Task: estimate the B2GP-PLYP-D3(BJ)//ωB97X-D3(BJ) result for gaseous Al(NH2)2 (name: diamidoaluminium) (remark: not checked against measurements).
Answer: first vertical ionization energy 7.73 eV, adiabatic ionization energy 6.61 eV, E(neutral) − E(anion) with both at the neutral equilibrium geometry 0.65 eV, EA (adiabatic) 0.95 eV and anion vertical electron detachment energy (VEDE) 1.24 eV

Task: estimate the transition-state theory with Eckart tunneling on r2SCAN-D4//ωB97X-D3(BJ) result for the gas-phase abstraction SnCl2 + H → SnCl + HCl (remark: overstated, as the saddle lies below the reactants).
Answer: log₁₀ of the rate coefficient in cm³ molecule⁻¹ s⁻¹ at 100 °C in the high-pressure limit -8.7, log₁₀ of the rate coefficient in cm³ molecule⁻¹ s⁻¹ at 200 °C in the high-pressure limit -8.6, log₁₀ of the rate coefficient in cm³ molecule⁻¹ s⁻¹ at 300 °C in the high-pressure limit -8.7 and log₁₀ of the rate coefficient in cm³ molecule⁻¹ s⁻¹ at 400 °C in the high-pressure limit -8.7

Q: What does rev-vdW-DF2 give for hexafluorobutadiene adsorbed on bare NiAl(110) (coverage 1.08 per nm², reacted: split into 2 × F (on Al) and C4F4 (on Al and Ni), 2 C-F bonds opened) (remark: the same calculation in r2SCAN+rVV10 missed its lab check; other products may be lower)?
A: The reactive adsorption energy from the gas (negative if exothermic) is -3.86 eV.

Q: What does r2SCAN with semicore states give for an O atom (bonded to 1 In, 1 Ga and 1 Zn at 1.80 to 2.13 Å) in amorphous InGaZnO4 cooled from the melt at 270 K/ps (sample 6, generated by quenching, no defect introduced) (remark: such values missed their lab check; a learned potential made the glass)?
A: The ¹⁷O NMR quadrupolar coupling parameter C_Q is 4.36 MHz.

Q: What does r2SCAN meta-GGA give for interstitial H in amorphous In-Ga-O with an In/Ga atomic ratio of 1/2 (total charge 0, r(Ga–H) = 2.11 Å, r(H···O) = 2.28 Å to the nearest O) (remark: a learned potential made the glass)?
A: The H Bader charge is -0.05 e.

Task: estimate the DFT-LDA result for polar orthorhombic (Pca21) Hf0.5Zr0.5O2 with Sn on 6.25% of the cation sites and uncompensated vacancies on 1.56% of the O sites (stress-free, one quasi-random Hf15Zr15Sn2O63 cell, lowest unconstrained path found for polarization reversal in 32 formula units) (remark: not checked against measurements; may be too low; the saddle is unconfirmed; a path that begins at a vacancy wasn't tried).
Answer: polarization switching barrier 47.1 meV per formula unit

Task: estimate the ωB97M-V/SMD//B3LYP-D4 with 12 explicit outer waters plus a DLPNO-CCSD(T) correction found without them result for the reaction [Zn(H2O)6]²⁺ + C3H6NO3⁻ ⇌ [Zn(C3H6NO3)(H2O)4]⁺ + 2 H2O in aqueous solution (ligand, in any protonation state: L-serinate) (remark: the same calculation in ωB97M-V/SMD missed its lab check; the method's mean absolute error on like measurements is 2.3 log units).
Answer: decadic logarithm of the complexation constant at 25 °C 8.6

Task: estimate the PBEsol on r2SCAN+rVV10 geometries result for Ba-doped rock-salt MgO (1 Ba replacing Mg in 16 formula units) (stress-free, space group Im-3m, pseudocubic axes a ≤ b ≤ c) (remark: not checked against measurements).
Answer: average Born effective charge of Mg along the a axis 2.01 e, average Born effective charge of Mg along the b axis 2.01 e, avg. Mg Born effective charge (BEC, cc component) 2.01 e, average Born effective charge of Ba along the a axis 2.64 e, average Born effective charge of Ba along the b axis 2.64 e and avg. Ba Born effective charge (BEC, cc component) 2.64 e

Q: What does TASK give for interstitial H near SiO2 on the (0001) and (000-1) faces of 4H-SiC (1.6 Å into the amorphous SiO2 from interface 1, the Si face, (0001), of 4H-SiC against SiO2, bonded to 1 O at charge +1, bonded to 1 Si at charge -1) (remark: one site in one model; its depth differs with its charge; the same calculation in HSE06 missed its lab check)?
A: The defect level (+1/-1) above EV of 4H-SiC is 2.03 eV.

Task: estimate the r2SCAN+rVV10//rev-vdW-DF2 result for H2* + O* → OH* + H* on Ru(0001) (7.9 O/nm² precoverage) (1.02 nm² surface supercell) (remark: not checked against measurements).
Answer: reaction energy for separately adsorbed reactants and products -0.25 eV

Q: What does ωB97M-V//ωB97X-D3(BJ) give for the gas-phase dissociative electron attachment e⁻ + TiF2(OH)2 → TiF(OH)2⁻ + F (remark: not checked against measurements)?
A: The 0 K thermochemical threshold energy is 5.20 eV.

Task: estimate the r2SCAN+rVV10 result for the reaction SiH2Cl2(g) → SiHCl2* + H* (dissociative adsorption) at two bonded surface atoms (bare Si and bare Si) on H-covered Si(110) surface, apart from the reacting sites (surface cell area 1.25 nm²) (remark: not checked against measurements).
Answer: adsorption energy prior to reaction, negative for binding -0.40 eV and energy change on going from the separated reactants to the product -2.45 eV

Task: estimate the rev-vdW-DF2 result for the (201) face of CuAl [#12] (outer planes as cut: Cu2/Cu/AlCu/Al at depths of 0.0/0.1/0.7/0.8 Å, axes: 12.1 × 4.1 × 6.9 Å) (remark: not checked against measurements).
Answer: work function Φ 4.75 eV

Q: What does RPBE give for Cu segregant at the Σ11 (113)[1-10] STGB in fcc Ir (Γ = 1/0.86 atoms/nm²) (remark: the same calculation in r2SCAN missed its lab check)?
A: The E_seg,min (from a bulk Ir substitutional site, negative if bound) is -0.21 eV.

Q: What does rev-vdW-DF2//r2SCAN+rVV10 give for the reaction O-H* + Ru(tmm)(CO)3 → O-Ru(CO)3(tmm·H)* (Ru(tmm)(CO)3 = tricarbonyl(trimethylenemethane)ruthenium) at a full inhibitor layer of acetic acid (bound by AcOH + OH* → C2H3O2* + H2O; 0.7 per nm²) on methyl-terminated amorphous SiO2 with residual OH (2.8 Si-CH3 and 1.4 OH per nm²), a model of SiOCH (1.45 nm² surface unit cell) (remark: not checked against measurements; one patch of a glass that a learned potential made; the slab may have a lower form)?
A: The transition-state level, with the zero of energy at the separated reactants is 2.07 eV, the reaction barrier from the adsorbed state is 2.53 eV, the transition-state energy difference between the inhibited and uninhibited surfaces (inhibited − uninhibited, each at its best site) is 1.60 eV and the reaction energy from the separated reactants to the adsorbed products is 1.17 eV.

Q: What does transition-state theory on rev-vdW-DF2//r2SCAN+rVV10 give for tricarbonyl(trimethylenemethane)ruthenium adsorbed on a full inhibitor layer of butylphosphonic acid (bound by BuPO3H2 → PC4H10O3* + ½ H2; 5.4 per nm²) on bare copper(111) (A = 1.48 nm², P = 10 Pa) (remark: not checked against measurements; with estimated vibrations)?
A: The log10 of the equilibrium fractional coverage of the molecular (non-dissociated) precursor state at 250 °C, ignoring its reactions is -11.5.

Task: estimate the scalar-relativistic Hartree-Fock result for a free pair of neutral chromium and gallium atoms (lowest electronic state found, head-on collision, vs. center-of-mass energy) (remark: not checked against measurements).
Answer: classical turning point at 1 eV 2.151 Å, classical turning point at 3 eV 1.905 Å, classical turning point at 10 eV 1.583 Å, classical turning point at 30 eV 1.292 Å, classical turning point at 100 eV 1.005 Å and classical turning point at 300 eV 0.752 Å

Q: What does PBEsol + Boltzmann transport with a constant mean free path give for Hf3Nb2Ga3 [#193] (r2SCAN-optimized geometry) (remark: the same calculation in r2SCAN missed its lab check; a component's sign depends on the scattering that is assumed)?
A: The normal Hall coefficient at 295 K (low field along a, negative for n-type conduction) is -8.54 ×10⁻¹⁰ m³/C, the ordinary Hall coefficient R0 in the low-field limit (T = 295 K, H ∥ c, negative for electrons) is -4.62 ×10⁻¹⁰ m³/C and the orientationally averaged weak-field ordinary Hall coefficient at 295 K is -7.23 ×10⁻¹⁰ m³/C.

Task: estimate the r2SCAN+rVV10 result for wurtzite-type GaN with lithium substituted on 4.17% and niobium on 4.17% of the cation sites (cell and ions relaxed to zero stress, single Ga44Li2Nb2N48 SQS cell).
Answer: effective coordination number (ECN) of Ga 3.9, mean bond distance of Ga to its bonded neighbours 1.943 Å, effective coordination number (ECN) of Li 3.9, mean bond distance of Li to its bonded neighbours 2.036 Å, effective coordination number (ECN) of Nb 4.0 and mean bond distance of Nb to its bonded neighbours 1.948 Å

Q: What does HSE06 on r2SCAN geometries give for an O atom (bonded to 4 In; 3.26 Å from the defect) at an O vacancy (charge +2; the missing O was bonded to 2 In, 1 Ga and 1 Zn; nearest metals In at 2.3 Å, In at 2.3 Å, Zn at 2.5 Å, Ga at 2.9 Å and In at 3.3 Å) in amorphous InGaZnO_x (In/Ga/Zn molar ratio 5/1/3) (remark: such values missed their lab check; a learned potential made the glass; the structure isn't a minimum in HSE06; includes a lasting rearrangement of the glass)?
A: The ¹⁷O NMR quadrupolar coupling parameter C_Q is -2.74 MHz.

Q: What does B3LYP-D4/C-PCM give for the aqueous oxidation of the Si-Si bond of SiH-Si across the dimer of a nine-atom cage cut from Si(100) and capped with H (a cluster model of silicon) by peracetic acid (concerted oxidation with 3 additional explicit waters, etchant concentration 1 mol L⁻¹) (remark: this method missed its lab check)?
A: The increase in Gibbs energy at 25 °C across the pair of points setting the barrier in ωB97M-V is 108.0 kJ/mol.

Task: estimate the ωB97M-V//ωB97X-D3(BJ) result for the gas-phase dissociation [(LiF)2]⁺ → LiF⁺ + LiF (remark: not checked against measurements; unsure, as CCSD(T) disagrees).
Answer: 0 K dissociation energy 3.17 eV

Task: estimate the unimolecular rate theory on ωB97M-V//PBE0-D3(BJ) result for gaseous SiBr2(CH3)2 (p = 10 Pa, p(N2) = 100 Pa) (remark: this method missed its lab check on main-group rates; faster routes may be missing).
Answer: log₁₀ of the overall single-step unimolecular decomposition rate (s⁻¹) at 100 °C -30.4, log₁₀ of the overall single-step unimolecular decomposition rate (s⁻¹) at 200 °C -21.1, log₁₀ of the overall single-step unimolecular decomposition rate (s⁻¹) at 300 °C -15.0, log₁₀ of the overall single-step unimolecular decomposition rate (s⁻¹) at 400 °C -10.6 and temperature at which the overall one-step unimolecular dissociation rate reaches 0.01 s⁻¹ 705 °C

Task: estimate the binary-encounter-Bethe (BEB) theory on Hartree-Fock orbitals with an ωB97M-V threshold result for gaseous Ir(NO) (name: nitrosyliridium) (remark: not checked against measurements; its ionization threshold is unsure; Hartree-Fock's electronic state may differ from DFT's).
Answer: electron-impact ionization rate constant (Maxwellian EEDF, Te = 2 eV) 6.6e-16 m³/s, electron-impact ionization rate constant (Maxwellian EEDF, Te = 3 eV) 4e-15 m³/s, electron-impact ionization rate constant (Maxwellian EEDF, Te = 5 eV) 2e-14 m³/s and electron-impact ionization rate constant (Maxwellian EEDF, Te = 10 eV) 8.2e-14 m³/s